Calculated properties

Calculations on the reaction O-H* + SiMe3(OMe) + MeNH2 → O-SiMe3* + MeOH + MeNH2 (first ligand exchange) on low-cristobalite SiO2(101) with 4.9 single silanol groups per square nanometre (in-plane supercell area 1.63 nm²) with r²SCAN+rVV10 (remark: not checked against measurements) yield an adsorption energy of both molecules together, before reaction, negative if bound of -1.68 eV, a reaction energy from separated reactants to separated products of -0.23 eV, an E_rxn at the most stable site found (separated products vs. separated reactants) of -0.45 eV, an energy change from separated reactants to products still adsorbed on the surface of -1.57 eV and an energy cost of releasing both volatile products from the surface into the gas phase of 1.34 eV.